the transition state of the gas-phase addition MoO2Br2 + HF → MoO(OH)Br2F, singlet path
functional: ωB97X-D3(BJ)
abs(ν_imag): 896 cm-1
Hirshfeld group charge Q of the atoms originating from the first reactant: 0.16 e

transition structure for forming WOF₃ and GeH₃F from WOF₄ and GeH₃ by gas-phase abstraction, doublet PES
functional: ωB97X-D3(BJ)
abs(ν_imag): 598 cm-1
W···Ge separation in the additional bonding contact between the reactants: 3.75 angstrom
bond order (Mayer) of the additional W···Ge bonding interaction between the reactants: 0.25
Hirshfeld group charge Q of the atoms originating from the first reactant: -0.15 e
net unpaired spin population on the atoms from the first reactant: 0.40